First-principles data

We ran r2SCAN on a Ga atom (bonded to 5 O; 2.50 Å from the defect) at interstitial H (charge +1; as a hydroxyl; nearest metals Ga at 2.5 Å, Ga at 2.6 Å, In at 2.7 Å, Ga at 3.2 Å and Ga at 3.4 Å) in a-InGaO (In:Ga = 1:5) (remark: not checked against measurements; a learned potential made the glass; includes a lasting rearrangement of the glass; without the cell's charged background, about 0.2 eV higher per unit of positive charge; with the core hole its sign may differ) and found that its initial-state contribution to the Ga 1s binding energy shift from the average over Ga atoms in the defect-free film is -0.27 eV and its Ga 1s binding energy shift in the initial-state approximation, relative to the same atom without the defect is -0.21 eV. When a Ga atom (with a share of the trapped electrons; neighbours O at 1.92, 1.96 and 1.98 Å; nearest metal In at 2.78 Å; 1.61 Å from the defect) at an O vacancy (charge 0; the missing O was bonded to 3 In and 1 Ga; nearest metals Ga at 1.6 Å, In at 1.8 Å, In at 2.6 Å, In at 2.7 Å and Ga at 3.2 Å) in amorphous In-Ga-Zn-O (In:Ga:Zn = 1:4:1) is calculated with r2SCAN (remark: not checked against measurements; a learned potential made the glass; with the core hole its sign may differ), the initial-state contribution to the Ga 1s binding energy shift from the average over Ga atoms in the defect-free film is 0.50 eV and the Ga 1s binding energy shift in the initial-state approximation, relative to the same atom without the defect is 0.19 eV. When a Ga atom (bonded to 4 O; 3.92 Å from the defect) at an O vacancy holding two H (charge 0; as two H on metals; the missing O was bonded to 3 Ga; nearest metals Ga at 1.7 Å, Ga at 1.9 Å, Ga at 2.0 Å, Ga at 3.2 Å and Zn at 3.2 Å) in amorphous Ga-Zn oxide (Ga:Zn = 5:1) is calculated with r2SCAN (remark: not checked against measurements; a learned potential made the glass; includes a lasting rearrangement of the glass; with the core hole its sign may differ), the initial-state contribution to the Ga 1s binding energy shift from the average over Ga atoms in the defect-free film is -0.16 eV and the Ga 1s binding energy shift in the initial-state approximation, relative to the same atom without the defect is -0.14 eV. When a Ga atom (bonded to 5 O; 2.69 Å from the defect) at an O vacancy with one H 3.6 Å away (charge -1; as H on metal; the missing O was bonded to 3 In and 1 Ga; the metals nearest to the vacant site are Ga at 1.3 Å, In at 1.7 Å, In at 2.6 Å, In at 2.6 Å and In at 3.7 Å) in amorphous In-Ga oxide (In:Ga = 3:1) is calculated with r2SCAN (remark: not checked against measurements; a learned potential made the glass; metals trap two of the electrons, and in HSE06 such forms are almost never as stable as charge +1; without the cell's charged background, about 0.2 eV higher per unit of positive charge; with the core hole its sign may differ), the initial-state contribution to the Ga 1s binding energy shift from the average over Ga atoms in the defect-free film is 0.23 eV and the Ga 1s binding energy shift in the initial-state approximation, relative to the same atom without the defect is 0.03 eV.